Calculations on Ca6HfO8 (No. 225) with DFT-r2SCAN yield a formation energy of -3.35 eV atom⁻¹.
With DFT-r2SCAN, we obtain for TlVO3 (Pnma) a formation energy of -2.09 eV atom⁻¹.
Calculations on MnTiN2 (No. 141) with DFT-r2SCAN yield a formation energy of -1.24 eV atom⁻¹.
With r2SCAN+rVV10, we obtain for Zr3TaN4 (No. 221) a formation energy of -1.77 eV atom⁻¹.
Calculations on AgIn8GaAl6O24 (No. 187) with r2SCANh yield a formation energy of -2.26 eV atom⁻¹.
Calculations on Ta19Pt3Zn8 (No. 8) with DFT-r2SCAN yield a formation energy of -0.17 eV atom⁻¹.
With DFT-r2SCAN, we obtain for InAlCl4 (No. 19) a formation energy of -1.57 eV atom⁻¹.
Calculations on Mn3VON3 (R3m) with DFT-r2SCAN yield a formation energy of -1.08 eV atom⁻¹.